| Formula | Space group | Theory | Bulk modulus [GPa] | measured |
|---|---|---|---|---|
| Cd2Hg2SeTe3 | Cm | PET-OMat-S+D3(BJ) (machine-learned potential) | 40 | - |
| Al3 As4 Ga2 Sb1 | R3m, #160 | MACE-MPA-0 (machine-learned potential) | 68 | - |
| HfGeZrTiO8 | I-4 | SevenNet-0+D3(BJ) (machine-learned potential) | 211 | - |
| Ni1 Ru3 | Pm-3m, #221 | PET-OMat-S (machine-learned potential) | 269 | - |
| C5 W6 | C2/m, #12 | PET-MAD-S 1.6 (machine-learned potential) | 362 | - |
| ordered PdGe0.5Si0.5 | Pmn2_1, #31 | PET-OMat-S (machine-learned potential) | 134 | - |
| C1 N4 Nb2 Ti3 | Cm, #8 | PET-MAD-S 1.6 (machine-learned potential) | 264 | - |
| NbMoB4 | Immm | PET-OMAD-S (machine-learned potential) | 273 | - |
| Pd1 Pt1 Sb2 Sc2 | P-4m2, #115 | DFT (r2SCAN) | 116 | - |
| O2 Pt2 S1 Se1 | Pm, #6 | rVV10 | 82 | - |
| Ge1 N8 Si3 Sn2 | R3m, #160 | PET-MAD-S 1.6 (machine-learned potential) | 237 | - |
| Nb2 Sn2 Ta3 Zr1 | Pmm2, #25 | PET-MAD-S 1.6 (machine-learned potential) | 139 | - |
| Ge2 Ir1 Ni1 Pd2 | P4/nmm, #129 | DFT-PBEsol | 189 | - |
| C2 Ta1 V1 | P4/mmm, #123 | DFT-PBE | 308 | - |
| Cs1 Hg1 S3 Y1 | Cmcm, #63 | MACE-MPA-0 (machine-learned potential) | 27 | - |
| AlInGa2S6 | R3 | DFT-PBEsol | 94 | - |
| CsSnI2Br perovskite | P4/mmm, #123 | PET-OMat-S (machine-learned potential) | 17 | - |
| Ti2Nb3N5 | P-6m2 | PET-MAD-S 1.6 (machine-learned potential) | 242 | - |
| Cu1 Ni2 Te4 | Fd-3m, #227 | MACE-MPA-0 (machine-learned potential) | 64 | - |
| Mo | Im-3m | DFT (r2SCAN) | 272 | bulk modulus 272.5 GPa (298 K, isothermal) |
| ordered In0.8Al0.2Sb | Cm, #8 | SevenNet-l3i5 (machine-learned potential) | 38 | - |
| FeCo2Ni | P4/mmm | DFT-PBEsol | 224 | - |
| Bi1 Sb3 Se2 Te4 | Cm, #8 | MACE-MPA-0+D3(BJ) (machine-learned potential) | 34 | - |
| As1 In2 P1 Pt10 | Pmmm, #47 | PET-OMat-S (machine-learned potential) | 191 | - |
| In1 N2 Y1 | P3m1, #156 | SevenNet-0 (machine-learned potential) | 103 | - |
| zinc-blende HfC | F-43m | PET-MAD-S 1.6 (machine-learned potential) | 148 | HfC (Fm-3m): bulk modulus 241 GPa (298 K) |
| Bi1 Mg1 O6 Sb1 | P4_2nm, #102 | DFT-PBEsol | 151 | - |
| Ga4AlP5 | R3m | DFT (LDA) | 90 | - |
| spinel Y2MgS4 | - | PET-OMat-S+D3(BJ) (machine-learned potential) | 66 | - |
| CoNiCu | P3m1 | PET-OMat-S (machine-learned potential) | 177 | - |
| Al1 N6 Sc5 | P31m, #157 | PET-OMAD-S (machine-learned potential) | 164 | - |
| C1 Ge3 Si4 | P-43m, #215 | DFT-PBEsol | 100 | - |